First-principles data

[DFT (r2SCAN)] low-density a-InGaZnO4 model with ρ = 4.75 g·cm⁻³, O atom (bonded to 2 Ga and 1 Zn; 2.70 Å from the defect) at interstitial H (charge -1; as H on metal; nearest metals In at 1.7 Å, Zn at 2.8 Å, Ga at 3.6 Å and Ga at 3.8 Å) (remark: such values missed their lab check; a learned potential made the glass; usually not the lowest form at this charge): ¹⁷O NMR quadrupolar coupling parameter C_Q = 5.91 MHz, quadrupolar asymmetry parameter η_Q = 0.64